Simulation summary

rVV10 run on In₂O₁₁Si₃Sn [#1] finished: formation energy per atom = -2.2 eV/atom
r2SCAN run on BBaFO₃Zn [#174], biaxially strained by +1% in the (11-20) plane (remark: without LO-TO splitting) finished: highest-frequency Γ mode without LO–TO splitting = 1248 cm^-1
r2SCAN run on MgCd2HgS4 [Pm] (remark: without LO-TO splitting) finished: highest-frequency Γ mode without LO–TO splitting = 337 cm^-1
PBEsol+SOC run on FeMo₂ [#164], under 2.5 GPa finished: theoretical band gap = 0.0 eV
rVV10 run on P₂S₃Sb₂ [#166] (remark: without LO-TO splitting) finished: highest-frequency Γ mode without LO–TO splitting = 408 cm^-1
r2SCAN run on AlAsB₂P₂ [#119] finished: softest optical mode frequency at q = 0 (negative if unstable) = 159.8 cm^-1, directionally averaged lattice thermal conductivity κL at 300 K = 128.4 W/m·K, phonon thermal conductivity κph in the plane normal to c at 300 K = 153.7 W/m·K, mean phonon thermal conductivity κph at 300 K, excluding phonon-isotope scattering = 131.0 W/m·K
r2SCAN run on ordered Ga₀.₄Al₀.₆N [#160], under 2 GPa finished: ΔV/V0 = -0.957 %
HSE06 run on HfLi₂Se₅Sr₂ [#12] finished: formation energy per atom = -1.8 eV/atom
SevenNet-0 (machine-learned potential) run on Au₅Lu [#216] finished: vL (polycrystal) = 2.932 km/s, aggregate shear-wave velocity VS = 0.999 km/s, Debye temperature (elastic) = 125.3 K
MACE-MPA-0 (machine-learned potential) run on CrB-type BNi, +1.5% [010]/[100] shear strain finished: strain energy = 0.691 meV/atom, τ_shear = 1.855 GPa
r²SCAN+D3(BJ) run on AgAuBr₂Cl₂ [#2], biaxially strained by -4.5% in the (001) plane finished: lattice parameter a = 3.929 Å, lattice parameter b = 6.393 Å, lattice parameter c = 12.60 Å, density ρ = 5.946 g cm⁻³, mean nearest-neighbour distance = 2.424 Å, minimum distance from Au to its nearest neighbors = 2.312 Å
HSE06 run on As₂BaMg₂O₈ [#148], under 6 GPa finished: theoretical smallest direct gap = 5.766 eV
r2SCAN run on Pd₃W [#139], under 2.5 GPa (remark: without LO-TO splitting) finished: highest-frequency Γ mode without LO–TO splitting = 231 cm^-1
PBEsol+D3(BJ) run on CdLuOP [#166] finished: me* = 0.24 m_0
HISS run on Br₃F₄IRb₄ [#38] finished: reciprocal of the direction-averaged inverse hole effective mass = 1.727 m_0, Hill shear modulus = 6.37 GPa, E_Hill = 17.15 GPa, max. Γ phonon freq. (computed cell) = 307.6 cm^-1, mixing energy relative to RbBrF and RbIF in the I4/mmm structure = -7.855 meV/atom, polycrystalline Poisson's ratio ν (Hill average) = 0.346
PBEsol run on HfN₂TiZr [#160] finished: room-temperature resistivity = 50 μΩ-cm
SevenNet-0 (machine-learned potential) run on Ga₂InMg₂Ru [#12] (remark: doubtful: the cell and its end members may not have kept one structure) finished: mixing energy relative to Mg₂RuGa₃ and Mg₂RuIn₃ in the R-3m structure = 17.36 meV/atom
rVV10 run on Pt₂S₃Se₃Zr [#156] (remark: doubtful: the gap is so narrow that the bands may be crossed or inverted) finished: theoretical band gap = 0.1 eV
MACE-MPA-0 (machine-learned potential) run on AlO₄Sb [#82] finished: C44 = 10.67 GPa, polycrystalline Poisson's ratio ν (Hill average) = 0.220, vL (polycrystal) = 3.329 km/s, aggregate shear-wave velocity VS = 1.995 km/s, Debye temperature (elastic) = 244.2 K
revTPSS run on As₂B₅Bi₂Sb [#160] (remark: doubtful: the gap is so narrow that the bands may be inverted) finished: me* = 0.30 m_0
r2SCAN run on NiRu₃ [#187] finished: lattice parameter a = 2.677 Å, lattice parameter c = 8.308 Å, density ρ = 11.65 g cm⁻³, mean nearest-neighbour distance = 2.579 Å
mBJ run on Si₅Sn [#10] finished: theoretical band gap = 0.5 eV
SevenNet-l3i5 (machine-learned potential) run on Zr6AgGa [Pm-3] finished: Hill shear modulus = 24.75 GPa, E_Hill = 68.13 GPa, C11 = 147.7 GPa, C12 = 63.96 GPa, C44 = 17.16 GPa, polycrystalline Poisson's ratio ν (Hill average) = 0.376
PET-OMat-S (machine-learned potential) run on CSi₄Sn [#44], under 4 GPa finished: softest optical mode frequency at q = 0 (negative if unstable) = 87.65 cm^-1
PBEsol run on AuNiY [#74] finished: electronic DOS in a window of about ±0.2 eV centered on the Fermi energy = 0.606 states/eV per atom, Hill shear modulus = 50.51 GPa, E_Hill = 134.2 GPa, Drude plasma energy ħω_p averaged over directions = 3.704 eV, orientation-averaged ρλ product = 14.44 10⁻¹⁶ Ω m², polycrystalline Poisson's ratio ν (Hill average) = 0.329
PBEsol run on K3Br2ClF6 [C2/m] finished: avg. distance from Cl to its 2 NNs = 1.873 Å, avg. distance from Br to its 2 NNs = 1.977 Å
LC-ωPBE+SOC run on trigonal AgC₂N₃, uniaxial [1-100] strain of +3% finished: theoretical smallest direct gap = 9.700 eV
MACE-MPA-0 (machine-learned potential) run on Al₂Sc₃Zn [#123], biaxially strained by -3% in the (110) plane (remark: without LO-TO splitting) finished: highest-frequency Γ mode without LO–TO splitting = 313 cm^-1
B3PW91 run on ordered Sc₀.₅Al₀.₅N [#12], uniaxial [100] strain of +2% finished: theoretical smallest direct gap = 3.102 eV
PBEsol run on Rh₅Ta [#65] finished: cell volume per atom = 14 Å³ per atom
r2SCAN run on ordered LiGaSe₁.₅Te₀.₅ [#5] finished: softest optical mode frequency at q = 0 (negative if unstable) = 67.53 cm^-1, mean clamped-ion dielectric constant = 5.721, long-wavelength index of refraction (isotropic average) = 2.392
r²SCAN+D4+SOC run on AgCl₃Mg [#162], (11-20) plane strained biaxially by +2.4%, remaining dimensions unchanged finished: theoretical smallest direct gap = 3.601 eV